DFT results

Within r2SCAN+rVV10, the reaction Ru(chd)(CO)3 → Ru(chd)(CO)2* + CO (Ru(chd)(CO)3 = tricarbonyl(1,3-cyclohexadiene)ruthenium) at a full inhibitor layer of acetic acid (bound by AcOH + OH* → C2H3O2* + H2O; 0.7 per nm²) on SiOCH model surface of methylated a-SiO2 (2.8 Si-CH3/nm², 1.4 OH/nm²) (A = 1.45 nm² per cell) (remark: an unconfirmed saddle; one patch of a glass that a learned potential made; the slab may have a lower form) is found to have a transition-state Bader charge of the reacting O atom of -1.68 e, a transition-state Bader charge of the reacting Ru atom of 0.82 e and a transition-state Bader charge of the reacting C atom of 1.12 e.